Relaxed structures from a DFT study of these cases:
- an O vacancy with added NH near the interface of nitrided SiO2 on the polar faces of 4H-SiC
- an O vacancy near the interface of nitrided SiO2 on the polar faces of 4H-SiC

They can include metastable forms and reference structures, such as a clean host or a free molecule. Learned potentials proposed many of the starting structures, and made any amorphous part.

A periodic cell (C83H4N14O61Si122, charge +1, net moment 1 μB), relaxed in r2SCAN:
284
Lattice="11.0972 0 0 -0.4268 11.089 0 -0.4669 -0.38 26.8402" pbc="T T T"
C 7.986 0.703 0.547
C 2.027 2.062 0.715
C 3.286 7.29 0.692
C 0.209 7.95 0.683
C 10.129 2.942 0.797
C 6.341 6.518 0.754
N 5.005 1.383 0.925
C 1.215 5.061 0.866
N 8.375 8.79 0.888
N 5.405 9.571 0.867
N 2.449 10.254 0.943
N 10.544 10.975 0.9
N 7.095 3.612 0.973
N 4.193 4.288 0.975
N 9.251 5.827 1.008
Si 9.729 1.139 1.307
Si 6.681 1.907 1.348
Si 5.027 7.856 1.275
Si 1.994 8.555 1.327
Si 10.047 9.292 1.291
Si 7.104 10.011 1.251
Si 1.576 0.329 1.36
Si 3.757 2.593 1.36
Si 0.764 3.334 1.424
Si 8.777 4.139 1.427
Si 5.842 4.781 1.434
Si 2.944 5.518 1.425
Si 8.049 7.08 1.401
Si 4.138 10.763 1.358
Si -0.158 6.253 1.463
C 9.684 1.14 3.216
C 6.709 1.863 3.244
C 4.993 7.778 3.196
C 1.991 8.503 3.229
C 10.126 9.245 3.212
C 7.129 10.034 3.185
C 4.141 10.74 3.249
C 1.577 0.385 3.253
C 3.711 2.597 3.261
C 0.745 3.339 3.295
C 8.832 4.093 3.299
C 5.855 4.833 3.305
C 2.881 5.568 3.296
C -0.12 6.292 3.318
C 7.98 7.062 3.28
Si 8.837 10.494 3.841
Si 6.276 0.146 3.872
Si 3.286 0.876 3.889
Si 0.299 1.611 3.885
Si 8.406 2.359 3.886
Si 5.423 3.094 3.897
Si 2.452 3.834 3.912
Si 10.547 4.566 3.92
Si 7.557 5.333 3.917
Si 4.581 6.069 3.901
Si 1.591 6.793 3.903
Si 9.691 7.544 3.901
Si 6.698 8.304 3.853
Si 3.71 9.012 3.856
Si 0.722 9.746 3.871
C 6.274 0.145 5.777
C 3.288 0.882 5.79
C 0.299 1.617 5.784
C 8.411 2.359 5.784
C 5.426 3.099 5.793
C 2.445 3.842 5.803
C 10.549 4.576 5.806
C 7.557 5.33 5.804
C 4.576 6.071 5.794
C 1.587 6.799 5.798
C 9.689 7.545 5.794
C 6.693 8.291 5.766
C 3.711 9.012 5.768
C 0.728 9.749 5.777
C 8.835 10.491 5.755
Si 1.582 0.384 6.402
Si 9.689 1.122 6.392
Si 6.705 1.865 6.406
Si 3.721 2.606 6.415
Si 0.735 3.343 6.409
Si 8.834 4.089 6.402
Si 5.848 4.832 6.41
Si 2.871 5.572 6.413
Si -0.125 6.311 6.405
Si 7.976 7.06 6.404
Si 4.992 7.793 6.407
Si 2.009 8.523 6.411
Si 10.117 9.269 6.4
Si 7.127 10.008 6.396
Si 4.141 10.737 6.402
C 1.585 0.386 8.298
C 9.691 1.123 8.283
C 6.704 1.87 8.301
C 3.721 2.611 8.308
C 0.733 3.349 8.302
C 8.829 4.096 8.288
C 5.842 4.833 8.303
C 2.869 5.571 8.304
C -0.128 6.319 8.295
C 7.976 7.06 8.301
C 4.989 7.788 8.306
C 2.009 8.525 8.316
C 10.117 9.276 8.299
C 7.126 10.009 8.298
C 4.141 10.736 8.304
Si -0.118 -0.091 8.931
Si 7.988 0.642 8.93
Si 4.997 1.373 8.93
Si 2.018 2.105 8.919
Si 10.105 2.851 8.882
Si 7.119 3.601 8.912
Si 4.14 4.338 8.942
Si 1.161 5.094 8.904
Si 9.261 5.825 8.905
Si 6.267 6.559 8.93
Si 0.294 8.044 8.927
Si 8.41 8.788 8.925
Si 5.42 9.506 8.937
Si 2.434 10.248 8.945
Si 3.286 7.289 8.951
C -0.109 -0.079 10.84
C 7.996 0.651 10.837
C 4.996 1.372 10.826
C 2.017 2.106 10.822
C 10.098 2.859 10.758
C 7.114 3.607 10.809
C 1.156 5.106 10.796
C 9.261 5.829 10.81
C 6.269 6.558 10.831
C 0.284 8.056 10.841
C 8.413 8.798 10.825
C 5.417 9.494 10.842
C 4.141 4.34 10.855
C 3.276 7.276 10.869
C 2.432 10.242 10.858
Si 0.714 3.362 11.288
Si 6.701 1.881 11.438
Si 8.825 4.089 11.36
Si -0.128 6.333 11.414
Si 7.975 7.074 11.419
Si 1.594 0.388 11.503
Si 9.716 1.153 11.456
Si 3.723 2.608 11.458
Si 5.852 4.839 11.467
Si 2.851 5.546 11.505
Si 4.984 7.765 11.491
Si 1.992 8.512 11.481
Si 10.111 9.305 11.466
Si 7.12 10.015 11.452
Si 4.149 10.735 11.458
C 0.683 3.396 13.117
C 6.71 1.901 13.308
C 3.728 2.601 13.344
C 8.827 4.102 13.283
C 7.979 7.089 13.289
C 7.116 10.026 13.341
C 4.158 10.717 13.35
C 9.752 1.187 13.37
C 5.885 4.847 13.388
C -0.148 6.349 13.398
C 4.966 7.734 13.419
C 1.972 8.486 13.367
C 10.107 9.342 13.379
C 1.618 0.39 13.461
C 2.83 5.491 13.461
Si 10.536 4.598 13.584
Si 8.434 2.389 13.934
Si 7.611 5.379 13.899
Si 9.638 7.643 13.943
Si 3.689 8.997 13.932
Si 6.274 0.177 13.955
Si 3.357 0.881 14
Si 0.416 1.761 13.999
Si 5.443 3.131 13.987
Si 2.319 3.695 13.976
Si 6.686 8.293 13.974
Si 8.801 10.572 13.954
Si 4.553 5.981 14.073
Si 1.583 6.743 14.08
Si 0.72 9.736 14.067
C 1.373 2.737 15.374
O 7.968 5.426 15.508
H 6.711 8.272 15.455
O 3.669 0.957 15.624
O 3.483 8.959 15.555
O 8.563 10.748 15.587
N 6.332 0.42 15.696
N 8.511 2.288 15.652
N 5.389 3.108 15.75
O 4.562 5.687 15.712
N 9.493 7.771 15.655
N 1.644 6.799 15.848
N 0.725 9.42 15.815
Si 7.955 0.763 16.239
H 8.171 3.088 16.172
Si 5.08 1.461 16.3
Si 2.132 8.447 16.293
Si 9.023 6.289 16.397
H 1.427 2.677 16.457
O 10.416 5.394 16.562
Si 5.018 4.494 16.744
Si -0.631 8.761 16.702
Si 0.629 6.227 17.155
O 6.159 5.147 17.703
O -0.003 7.631 17.698
O 7.899 0.829 17.817
O 3.925 3.924 17.838
O 8.297 6.671 17.755
O 2.564 8.423 17.82
O 9.756 9.661 17.839
O 4.928 1.52 17.912
Si 6.925 6.312 18.528
O 1.151 5.623 18.585
O 6.04 7.662 18.677
O 0.329 0.597 18.807
Si 4.015 2.582 18.769
O 2.538 1.963 18.971
Si 10.033 10.444 19.229
Si 7.634 0.355 19.33
Si 2.489 8.825 19.371
O 6.044 10.308 19.37
O 2.133 10.401 19.424
Si 1.752 0.709 19.586
O 9.036 -0.252 19.813
Si 5.572 8.79 19.752
O 7.455 5.767 19.94
Si 0.691 6.342 20.022
O 3.978 8.689 19.965
O 10.152 6.182 20.114
O 1.438 7.802 20.074
O 7.423 1.714 20.17
O 4.647 2.809 20.225
O -0.35 9.776 20.558
Si 8.82 5.495 20.773
O 8.944 3.869 20.896
O 1.408 0.849 21.175
O 6.244 8.396 21.159
Si 7.931 2.689 21.375
O 1.207 5.626 21.384
Si 5.137 2.607 21.754
Si 0.216 10.646 21.835
O 6.559 3.369 21.928
O 5.435 1.059 22.151
O 8.578 6.141 22.221
O 7.583 10.409 22.162
O 8.665 1.811 22.523
Si 6.601 9.182 22.513
O 10.522 -0.002 22.773
O 3.986 3.111 22.752
O 1.276 9.888 22.798
Si 8.971 0.296 23.012
Si 1.3 5.768 22.993
O 5.294 9.788 23.236
O 2.351 6.912 23.436
Si 5.279 0.22 23.529
Si 7.733 6.603 23.501
O 7.338 8.156 23.475
O 1.836 4.362 23.552
O 6.402 5.694 23.666
O -0.094 6.117 23.724
O 3.72 0.217 23.873
Si 3.189 3.651 24.041
Si 2.04 10.346 24.162
O 8.625 -0.015 24.58
O 4.592 7.308 24.691
O 6.145 0.847 24.768
O 4.206 4.668 24.783
Si 5.301 5.853 24.828
O 8.642 6.522 24.814
Si 2.994 7.513 24.785
O 2.575 9.047 24.936
O 1.505 0.121 25.125
O 2.653 2.523 25.07
Si 10.135 6.043 25.09
O -0.054 2.147 25.205
O 8.272 2.353 25.345
Si 7.603 0.852 25.509
O 9.989 4.461 25.459
Si 1.424 1.645 25.676
Si 9.736 2.903 25.815
O 2.529 6.691 26.117
O -0.282 7.14 26.115
O 6.135 5.86 26.207
H 0.794 4.685 26.616

A periodic cell (C83H4N14O61Si122, charge -1, net moment 1 μB), relaxed in r2SCAN:
284
Lattice="11.0972 0 0 -0.4268 11.089 0 -0.4669 -0.38 26.8402" pbc="T T T"
C 7.987 0.699 0.542
C 2.024 2.059 0.713
C 3.289 7.287 0.694
C 0.209 7.947 0.684
C 10.128 2.942 0.795
C 6.342 6.518 0.755
N 5.005 1.382 0.916
C 1.217 5.056 0.861
N 8.373 8.79 0.884
N 5.403 9.565 0.857
N 2.45 10.249 0.937
N 10.543 10.97 0.896
N 7.091 3.608 0.964
N 4.192 4.287 0.97
N 9.252 5.823 0.999
Si 9.726 1.141 1.308
Si 5.027 7.856 1.278
Si 1.996 8.549 1.33
Si 10.046 9.288 1.294
Si 7.098 10.014 1.253
Si 1.576 0.323 1.364
Si 6.685 1.898 1.355
Si 3.757 2.588 1.36
Si 0.761 3.333 1.422
Si 8.776 4.131 1.433
Si 5.844 4.779 1.434
Si 2.943 5.518 1.427
Si 8.052 7.079 1.402
Si 4.144 10.761 1.363
Si -0.156 6.247 1.467
C 1.58 0.381 3.248
C 9.684 1.134 3.212
C 6.71 1.86 3.243
C 4.995 7.775 3.196
C 1.994 8.499 3.227
C 10.128 9.237 3.205
C 7.131 10.032 3.183
C 4.146 10.735 3.249
C 3.714 2.593 3.255
C 0.747 3.334 3.29
C 8.833 4.089 3.298
C 5.858 4.831 3.298
C 2.883 5.566 3.293
C -0.118 6.289 3.317
C 7.979 7.058 3.274
Si 8.844 10.486 3.842
Si 6.279 0.143 3.867
Si 3.291 0.87 3.883
Si 0.302 1.601 3.88
Si 8.409 2.355 3.877
Si 5.429 3.092 3.894
Si 2.458 3.83 3.908
Si 10.548 4.564 3.914
Si 7.561 5.33 3.913
Si 4.587 6.063 3.899
Si 1.592 6.789 3.896
Si 9.69 7.54 3.898
Si 6.706 8.3 3.854
Si 3.712 9.01 3.856
Si 0.724 9.742 3.867
C 6.285 0.139 5.776
C 3.299 0.875 5.783
C 0.31 1.61 5.775
C 8.422 2.352 5.778
C 5.44 3.095 5.785
C 2.456 3.836 5.794
C 10.558 4.57 5.798
C 7.566 5.326 5.799
C 4.588 6.066 5.79
C 1.596 6.793 5.793
C 9.697 7.539 5.788
C 6.704 8.285 5.765
C 3.72 9.005 5.769
C 0.736 9.738 5.769
C 8.846 10.482 5.751
Si 1.59 0.373 6.391
Si 9.699 1.112 6.386
Si 6.716 1.861 6.405
Si 3.736 2.602 6.404
Si 0.744 3.337 6.4
Si 8.841 4.085 6.397
Si 5.86 4.827 6.413
Si 2.884 5.566 6.407
Si -0.119 6.306 6.401
Si 7.986 7.053 6.408
Si 5.003 7.787 6.409
Si 2.016 8.516 6.412
Si 10.125 9.261 6.403
Si 7.138 10 6.397
Si 4.15 10.732 6.403
C 1.591 0.37 8.277
C 9.696 1.109 8.271
C 6.713 1.867 8.301
C 3.739 2.607 8.288
C 0.743 3.341 8.287
C 8.835 4.093 8.275
C 5.855 4.826 8.306
C 2.885 5.567 8.292
C -0.125 6.314 8.283
C 7.987 7.05 8.306
C 4.999 7.782 8.307
C 2.013 8.516 8.316
C 10.126 9.265 8.303
C 7.133 9.999 8.298
C 4.146 10.731 8.306
Si -0.11 -0.1 8.929
Si 7.992 0.634 8.928
Si 5.005 1.371 8.933
Si 2.041 2.084 8.883
Si 10.101 2.843 8.862
Si 7.137 3.597 8.928
Si 4.151 4.332 8.942
Si 1.17 5.1 8.886
Si 9.275 5.812 8.922
Si 6.279 6.552 8.937
Si 0.299 8.028 8.944
Si 8.419 8.778 8.932
Si 5.427 9.501 8.94
Si 2.437 10.24 8.947
Si 3.295 7.285 8.95
C 2.05 2.076 10.748
C 10.093 2.843 10.715
C -0.104 -0.089 10.84
C 7.993 0.639 10.828
C 5 1.373 10.832
C 7.144 3.604 10.826
C 1.17 5.113 10.752
C 9.278 5.812 10.826
C 6.281 6.552 10.839
C 8.42 8.787 10.832
C 5.419 9.491 10.845
C 4.152 4.335 10.856
C 3.286 7.278 10.861
C 0.286 8.027 10.857
C 2.429 10.236 10.864
Si 0.738 3.341 11.153
Si 9.712 1.152 11.436
Si 6.708 1.879 11.441
Si 8.873 4.075 11.427
Si 7.997 7.055 11.433
Si 1.597 0.403 11.501
Si 3.711 2.604 11.461
Si 5.872 4.828 11.474
Si 2.849 5.549 11.487
Si -0.114 6.285 11.483
Si 4.991 7.76 11.49
Si 1.991 8.502 11.486
Si 10.125 9.288 11.473
Si 7.124 10.007 11.45
Si 4.146 10.734 11.462
C 0.744 3.333 12.88
C 9.73 1.178 13.339
C 6.697 1.892 13.312
C 8.913 4.072 13.339
C 8.005 7.068 13.304
C 7.117 10.015 13.34
C 3.697 2.618 13.375
C 5.912 4.838 13.396
C 2.832 5.511 13.429
C -0.12 6.263 13.443
C 4.975 7.729 13.419
C 1.975 8.495 13.377
C 10.12 9.322 13.388
C 4.146 10.719 13.357
C 1.599 0.426 13.497
Si 6.267 0.168 13.949
Si 0.361 1.846 13.911
Si 8.428 2.385 13.932
Si 2.224 3.744 13.897
Si -0.365 4.393 13.896
Si 7.671 5.341 13.913
Si 3.692 8.992 13.933
Si 8.809 10.563 13.944
Si 3.341 0.894 14.005
Si 5.433 3.13 13.986
Si 9.685 7.593 13.953
Si 6.705 8.273 13.971
Si 4.558 5.969 14.054
Si 1.574 6.74 14.079
Si 0.724 9.755 14.072
C 0.746 3.314 15.201
O 7.965 5.443 15.542
H 6.72 8.263 15.453
O 3.643 0.975 15.636
O 3.495 8.943 15.561
O 8.55 10.735 15.58
N 6.309 0.402 15.698
N 8.486 2.26 15.654
O 4.554 5.684 15.703
N 9.511 7.786 15.671
N 5.392 3.103 15.759
N 0.744 9.437 15.828
N 1.633 6.801 15.868
Si 7.936 0.745 16.227
H 8.171 3.07 16.172
Si 5.066 1.458 16.293
H 0.726 3.29 16.29
Si 2.14 8.442 16.297
Si 8.987 6.338 16.431
Si 5.006 4.493 16.73
O 10.349 5.455 16.722
Si -0.616 8.787 16.701
Si 0.611 6.264 17.181
O 6.131 5.157 17.712
O 8.207 6.788 17.747
O 0.03 7.693 17.731
O 7.879 0.798 17.812
O 3.914 3.929 17.835
O 2.597 8.421 17.829
O 9.761 9.696 17.834
O 4.909 1.515 17.913
Si 6.87 6.341 18.526
O 1.159 5.657 18.608
O 5.939 7.654 18.718
O 0.271 0.654 18.843
Si 3.997 2.584 18.753
O 2.514 1.984 18.971
Si 10.008 10.464 19.23
Si 7.609 0.348 19.323
Si 2.458 8.848 19.366
O 6.008 10.315 19.39
O 2.072 10.418 19.376
Si 1.718 0.737 19.578
O 9 -0.274 19.82
Si 5.518 8.806 19.782
O 7.44 5.786 19.925
Si 0.677 6.368 20.027
O 3.927 8.752 20.023
O 10.135 6.202 20.114
O 1.416 7.833 20.095
O 7.412 1.717 20.157
O 4.627 2.801 20.218
O -0.368 9.801 20.562
Si 8.801 5.509 20.759
O 8.923 3.881 20.882
O 1.415 0.861 21.179
O 6.21 8.406 21.179
Si 7.914 2.696 21.359
O 1.187 5.645 21.388
Si 5.12 2.607 21.744
Si 0.209 10.665 21.836
O 6.541 3.376 21.91
O 5.433 1.065 22.152
O 8.558 6.146 22.212
O 7.581 10.407 22.168
O 8.645 1.818 22.508
Si 6.593 9.188 22.528
O 3.971 3.112 22.744
O 10.514 0.025 22.77
O 1.265 9.901 22.796
Si 8.96 0.308 23.013
Si 1.283 5.779 22.996
O 5.295 9.803 23.259
O 2.329 6.926 23.436
Si 5.277 0.236 23.54
O 1.827 4.371 23.542
Si 7.723 6.598 23.502
O 7.331 8.154 23.48
O 6.393 5.69 23.659
O -0.113 6.119 23.722
O 3.714 0.231 23.864
Si 3.176 3.654 24.037
Si 2.036 10.357 24.16
O 8.614 -0.009 24.575
O 4.583 7.306 24.655
O 6.145 0.868 24.77
O 4.197 4.668 24.77
Si 5.291 5.854 24.825
O 8.632 6.512 24.81
Si 2.989 7.519 24.783
O 2.583 9.058 24.92
O 1.499 0.126 25.118
O 2.637 2.524 25.056
Si 10.126 6.039 25.099
O -0.061 2.142 25.194
O 8.274 2.356 25.337
O 9.989 4.454 25.445
Si 7.603 0.858 25.525
Si 1.414 1.646 25.686
Si 9.736 2.9 25.824
O 2.531 6.699 26.11
O -0.287 7.141 26.108
O 6.122 5.871 26.198
H 0.797 4.683 26.611

A periodic cell (C83H4N14O61Si122, charge -1, net moment 1 μB), relaxed in r2SCAN:
284
Lattice="11.0972 0 0 -0.4268 11.089 0 -0.4669 -0.38 26.8402" pbc="T T T"
C 7.987 0.699 0.543
C 2.024 2.059 0.713
C 3.29 7.287 0.693
C 0.21 7.947 0.684
C 10.129 2.942 0.795
C 6.342 6.517 0.755
N 5.005 1.382 0.915
C 1.217 5.056 0.86
N 8.373 8.79 0.884
N 5.404 9.565 0.857
N 2.45 10.249 0.937
N 10.544 10.97 0.896
N 7.091 3.608 0.964
N 4.192 4.286 0.969
N 9.253 5.823 0.999
Si 9.727 1.141 1.308
Si 5.027 7.856 1.277
Si 1.996 8.549 1.329
Si 10.047 9.287 1.293
Si 7.098 10.013 1.252
Si 1.576 0.324 1.363
Si 6.685 1.899 1.354
Si 3.757 2.588 1.36
Si 0.761 3.333 1.422
Si 8.777 4.131 1.432
Si 5.844 4.779 1.433
Si 2.943 5.518 1.426
Si 8.052 7.079 1.402
Si 4.144 10.761 1.363
Si -0.155 6.247 1.466
C 1.581 0.381 3.248
C 9.684 1.134 3.212
C 6.71 1.86 3.243
C 4.995 7.775 3.195
C 1.994 8.499 3.227
C 10.128 9.237 3.205
C 7.131 10.032 3.182
C 4.145 10.735 3.248
C 3.714 2.592 3.255
C 0.747 3.334 3.29
C 8.833 4.089 3.297
C 5.858 4.83 3.298
C 2.883 5.566 3.292
C -0.118 6.289 3.316
C 7.979 7.058 3.274
Si 8.844 10.486 3.841
Si 6.279 0.143 3.867
Si 3.291 0.87 3.883
Si 0.302 1.601 3.879
Si 8.409 2.355 3.877
Si 5.429 3.092 3.894
Si 2.458 3.83 3.908
Si 10.547 4.564 3.914
Si 7.561 5.33 3.913
Si 4.587 6.063 3.899
Si 1.592 6.789 3.896
Si 9.69 7.54 3.897
Si 6.706 8.299 3.853
Si 3.712 9.01 3.855
Si 0.724 9.742 3.867
C 6.285 0.139 5.776
C 3.299 0.875 5.782
C 0.309 1.61 5.774
C 8.421 2.352 5.778
C 5.44 3.095 5.785
C 2.456 3.836 5.793
C 10.557 4.57 5.797
C 7.565 5.326 5.798
C 4.588 6.066 5.789
C 1.596 6.793 5.792
C 9.696 7.539 5.788
C 6.703 8.285 5.765
C 3.72 9.006 5.768
C 0.735 9.738 5.768
C 8.845 10.482 5.75
Si 1.589 0.373 6.39
Si 9.698 1.112 6.385
Si 6.716 1.861 6.406
Si 3.735 2.602 6.404
Si 0.744 3.337 6.4
Si 8.841 4.086 6.397
Si 5.859 4.827 6.413
Si 2.884 5.565 6.407
Si -0.12 6.306 6.4
Si 7.986 7.053 6.408
Si 5.003 7.787 6.408
Si 2.016 8.515 6.411
Si 10.125 9.261 6.402
Si 7.137 10 6.396
Si 4.15 10.732 6.403
C 1.59 0.37 8.275
C 9.695 1.109 8.271
C 6.713 1.867 8.301
C 3.739 2.607 8.288
C 0.743 3.342 8.286
C 8.834 4.093 8.275
C 5.854 4.826 8.307
C 2.884 5.567 8.291
C -0.126 6.313 8.282
C 7.986 7.05 8.306
C 4.999 7.782 8.306
C 2.012 8.516 8.315
C 10.125 9.265 8.301
C 7.133 9.999 8.297
C 4.146 10.732 8.306
Si -0.111 -0.101 8.927
Si 7.992 0.634 8.928
Si 5.005 1.371 8.934
Si 2.04 2.084 8.882
Si 10.1 2.843 8.862
Si 7.137 3.597 8.929
Si 4.15 4.332 8.942
Si 1.17 5.1 8.885
Si 9.274 5.812 8.922
Si 6.278 6.552 8.937
Si 0.298 8.028 8.943
Si 8.418 8.778 8.932
Si 5.426 9.5 8.94
Si 2.436 10.24 8.946
Si 3.294 7.285 8.95
C 2.049 2.075 10.746
C 10.093 2.843 10.714
C -0.104 -0.09 10.836
C 7.993 0.639 10.828
C 5.001 1.373 10.833
C 7.143 3.604 10.828
C 1.17 5.113 10.751
C 9.277 5.812 10.826
C 6.28 6.552 10.838
C 8.419 8.787 10.83
C 5.418 9.491 10.844
C 4.151 4.334 10.856
C 3.285 7.277 10.861
C 0.285 8.027 10.856
C 2.429 10.235 10.862
Si 0.738 3.341 11.151
Si 9.713 1.152 11.435
Si 6.709 1.879 11.444
Si 8.873 4.075 11.428
Si 7.996 7.056 11.432
Si 1.596 0.402 11.498
Si 3.709 2.603 11.46
Si 5.87 4.828 11.476
Si 2.848 5.549 11.487
Si -0.115 6.287 11.481
Si 4.99 7.759 11.489
Si 1.99 8.502 11.485
Si 10.123 9.289 11.472
Si 7.123 10.007 11.45
Si 4.145 10.733 11.461
C 0.743 3.334 12.879
C 9.727 1.181 13.335
C 6.695 1.891 13.32
C 8.912 4.074 13.341
C 8.003 7.068 13.302
C 7.115 10.016 13.34
C 3.693 2.615 13.371
C 5.909 4.838 13.397
C 2.831 5.51 13.43
C -0.121 6.265 13.441
C 4.974 7.729 13.417
C 1.973 8.494 13.376
C 10.117 9.323 13.388
C 4.144 10.718 13.356
C 1.597 0.424 13.493
Si 6.263 0.167 13.948
Si 0.36 1.841 13.901
Si 8.418 2.391 13.934
Si 2.223 3.743 13.895
Si -0.367 4.398 13.888
Si 7.668 5.341 13.919
Si 3.691 8.99 13.931
Si 8.806 10.565 13.949
Si 3.338 0.892 14.003
Si 5.426 3.133 13.991
Si 9.682 7.594 13.953
Si 6.704 8.273 13.969
Si 4.557 5.971 14.057
Si 1.572 6.74 14.078
Si 0.722 9.754 14.071
C 0.736 3.31 15.199
O 7.957 5.463 15.541
H 6.718 8.264 15.452
O 3.636 0.965 15.634
O 3.495 8.94 15.56
O 8.54 10.723 15.586
N 6.302 0.412 15.695
N 8.377 2.282 15.655
O 4.553 5.694 15.705
N 9.513 7.788 15.672
N 5.347 3.11 15.753
N 0.744 9.438 15.827
N 1.628 6.8 15.867
Si 7.919 0.742 16.229
H 9.023 2.839 16.198
Si 5.054 1.468 16.291
H 0.731 3.289 16.29
Si 2.138 8.441 16.296
Si 8.979 6.344 16.433
Si 5.001 4.498 16.732
O 10.341 5.452 16.723
Si -0.616 8.789 16.701
Si 0.606 6.264 17.179
O 6.124 5.166 17.713
O 0.027 7.692 17.731
O 7.916 0.771 17.815
O 3.912 3.937 17.845
O 8.206 6.795 17.752
O 2.596 8.422 17.828
O 9.768 9.699 17.837
O 4.903 1.517 17.912
Si 6.868 6.343 18.526
O 1.155 5.655 18.606
O 5.938 7.658 18.721
Si 3.995 2.588 18.756
O 0.265 0.66 18.853
O 2.511 1.988 18.975
Si 10.01 10.461 19.237
Si 7.62 0.34 19.326
Si 2.457 8.85 19.364
O 6.01 10.317 19.391
O 2.067 10.421 19.372
Si 1.717 0.74 19.581
Si 5.516 8.809 19.783
O 8.576 10.8 19.836
O 7.438 5.787 19.926
Si 0.676 6.369 20.025
O 3.925 8.759 20.022
O 10.135 6.203 20.113
O 1.418 7.832 20.092
O 7.424 1.714 20.151
O 4.629 2.796 20.22
O -0.359 9.796 20.564
Si 8.8 5.51 20.757
O 8.926 3.882 20.879
O 1.417 0.859 21.184
O 6.206 8.409 21.182
Si 7.92 2.694 21.356
O 1.187 5.646 21.387
Si 5.124 2.602 21.745
Si 0.212 10.662 21.839
O 6.546 3.37 21.908
O 5.436 1.059 22.153
O 8.56 6.146 22.212
O 7.573 10.411 22.175
O 8.654 1.818 22.505
Si 6.59 9.187 22.532
O 3.977 3.108 22.746
O 10.514 0.016 22.771
O 1.269 9.898 22.8
Si 8.961 0.307 23.014
Si 1.286 5.779 22.994
O 5.292 9.799 23.265
O 2.331 6.926 23.436
Si 5.278 0.235 23.541
O 1.832 4.37 23.536
Si 7.724 6.598 23.501
O 7.332 8.153 23.48
O 6.394 5.689 23.659
O -0.11 6.117 23.722
O 3.715 0.233 23.867
Si 3.178 3.652 24.036
Si 2.039 10.357 24.163
O 8.617 -0.007 24.577
O 4.584 7.304 24.655
O 6.146 0.867 24.77
O 4.198 4.668 24.77
Si 5.292 5.853 24.824
O 8.634 6.512 24.809
Si 2.991 7.519 24.783
O 2.587 9.058 24.923
O 1.501 0.125 25.119
O 2.636 2.525 25.056
Si 10.128 6.039 25.098
O -0.061 2.141 25.194
O 8.274 2.358 25.337
O 9.991 4.454 25.445
Si 7.604 0.858 25.526
Si 1.415 1.646 25.686
Si 9.736 2.9 25.823
O 2.533 6.698 26.11
O -0.286 7.141 26.107
O 6.123 5.871 26.198
H 0.798 4.683 26.611
